r²SCAN predicts that Cs2TiTeS2 (C2/m) has a cell volume per atom of 40 Å^3/atom.
r²SCAN predicts that Mg₂ZnP₂ (I-42d) has a computed band gap of 1.6 eV.
r²SCAN gives the (0001) surface of Ta36TlSi17C18 (P-6m2) a surface energy of 2.5 J m⁻².
r²SCAN+rVV10, without spin-orbit coupling, at 300 K predicts that β-NaFeO2-type LiGaSe₂ has a DOS effective mass of electrons mde of 0.30 m_e and a valence-band DOS effective mass of 1.09 m_e.
r²SCAN+rVV10 gives AgRhS2 (R-3m) a shear modulus of elasticity of 24 GPa and an elastic modulus of 66 GPa.
r²SCAN gives NaAu (P213) a ρ_calc of 8.56 g/cm3, an energy relative to the most stable decomposition products of 119 meV per atom, an E_coh of 2.48 eV per atom and a DOS(EF) of 0.13 per eV per atom.
the study of adsorption in HSE06 (starting from r²SCAN+rVV10's structures) predicts that the Cu₂ReCl₆(0001) surface (R-3) (slab: large) has a ΔE_ads(CO) at the HSE06 level of -0.53 eV.
r²SCAN-L predicts that ZnBeS2 (F-43m) (element: S) has a mean shielding of ³³S of 689 ppm and a spread of ³³S's shielding between its sites of 10 ppm.
r²SCAN gives KMo₂O₅ (P2/m) a compression modulus of 189 GPa.
r²SCAN gives Y₂NiGe₃ (Fddd) a mean E_vac for a set of vacancies of 1.58 eV.
HSE gives Mg₂CdS₃ (Cmc2₁) a computed minimum vertical gap between the valence and conduction bands of 3.75 eV and a bandgap calculated with spin–orbit coupling (SOC) of 3.73 eV.
HSE predicts that ZrTi₂O₆ (P1) has a net magnetization of 0.0 μ_B/atom.
BEEF-vdW, on RPBE's structures gives the TiWSbAs₃(001) surface (C2/m) (slab: large) an E_ads(H) from BEEF-vdW of 0.34 eV, a CO adsorption energy (BEEF-vdW) of -0.69 eV and a BEEF-vdW adsorption energy of H relative to that of CO of 1.04 eV.
GGA-PBEsol gives CoPd₅Te₄ (C2) a formation energy of -0.3 eV per atom.
r²SCAN+rVV10 predicts that the (001) surface of BaYSbS (P4/nmm) has a WF of 1.5 eV.
r²SCAN+D4 gives Bi2Se2S (Pnma) a shear modulus of elasticity of 11 GPa and an elastic modulus of 29 GPa.
HSE predicts that Hf3SnO8 (C2/c) has a computed band gap of 5.8 eV.
HSE gives La₂ZrO₅ (Pnma) a cell volume per atom of 16 Å^3/atom.
r²SCAN predicts that Rb3Nd3SeS5 (P63) has a shear modulus of elasticity of 23 GPa and an elastic modulus of 57 GPa.
py-sc-fermi, on r²SCAN's energies with HSE06's band edges predicts that BaSr3Ti2O8 (Amm2) (put: donor, on: cation, density: saturated, kelvin: 300, level: hse06-edges) has a common logarithm of the number of conduction electrons per cubic centimetre at 300 K of 20.9 and an EC − EF at 300 K of -0.15 eV.
r²SCAN gives the Pb₁₅NiS₃₂(100) surface (I4) (spin polarisation off) (remark: perhaps lowered by a distortion) a surface energy of 0.4 J m⁻².
PET-MAD, in a cluster expansion on structures that the potential relaxed and DFT didn't gives BiSn5Se6 (Amm2) (pair: Bi Sn) a fraction of antisite defects at 1000 K (ML potential cluster expansion) of 83.3 % and a chemical ordering energy from a cluster expansion fitted to a machine-learning potential of 1 meV per atom.
r²SCAN gives BaSrGeO₄ (Pnma) a computed minimum vertical gap between the valence and conduction bands of 4.38 eV.
r²SCAN gives CaTh(PO₄)₂ (P2₁) a net magnetization of 0.0 μ_B/atom.